DFT results

NiPd5In4 (C2/m) / DFT (r2SCAN) / formation energy -0.3 eV/atom
SnBi2ZrO6 (R3) / DFT (PBEsol) / formation energy -1.9 eV/atom
CdInAsS (R3m) / SOGGA / formation energy -0.3 eV/atom
PbO2 (I41/amd) / DFT (LDA) / formation energy -1.1 eV/atom [observed: PbO2 (P42/mnm): formation enthalpy -274 kJ/mol (298 K)]